DFT results

PBEsol run on LiMgPtAs [F-43m] finished: electronic density of states near the Fermi level (within about 0.2 eV) = 0.146 states/eV per atom, isotropic shear modulus μ (Hill approximation) = 27.80 GPa, Young's modulus (Voigt–Reuss–Hill average) = 76.27 GPa, elastic constant C11 = 111.6 GPa, elastic constant C12 = 92.79 GPa, elastic constant C44 = 55.23 GPa